Calculated properties

ordered Ba0.5Sr1.5CoPdN [Fmmm, No. 69], ε_biax = +0.5% in the (010) plane
functional: PET-MAD-S 1.6 (machine-learned potential)
lowest optical phonon at the zone centre (negative if imaginary): -44.33 cm⁻¹

BaInCu2 [R3m, No. 160]
functional: SevenNet-l3i5 (machine-learned potential)
lowest optical phonon at the zone centre (negative if imaginary): 56.16 cm⁻¹